Compound	System	Method	Result
(10-10)-oriented beta-Si3N4 with 4.5 NH2 plus 4.5 NH per nm² of surface	recoil ejection of NH2 from the surface, kick along the outward normal to the group NH2 as a whole, which has 1 N-Si bond to the surface and whose N lies 0.52 Å below the highest atom, 1.32 nm² cell at 0 K, one trajectory after a recoil of 5.418 eV	r2SCAN molecular dynamics	normal translational energy of NH2 at t = 7.01 fs 3.86 eV; normal translational energy of NH2 at t = 15.56 fs 2.15 eV; normal translational energy of NH2 at t = 27.56 fs 1.10 eV; normal translational energy of NH2 at t = 42.56 fs 0.73 eV; normal translational energy of NH2 at t = 60.56 fs 0.54 eV
Si(100)-(2×1), with one NH2 and one H on each dimer, and every NH2 on the same side of the row	recoil ejection of NH2 from the surface, kick along the outward normal to the group NH2 as a whole, which has 1 N-Si bond to the surface and whose N lies 0.61 Å below the highest atom, 1.18 nm² cell at 0 K, one trajectory after a recoil of 4.814 eV	r2SCAN molecular dynamics	normal translational energy of NH2 at t = 7.41 fs 3.44 eV; normal translational energy of NH2 at t = 16.19 fs 1.91 eV; normal translational energy of NH2 at t = 28.19 fs 0.98 eV; normal translational energy of NH2 at t = 46.19 fs 0.58 eV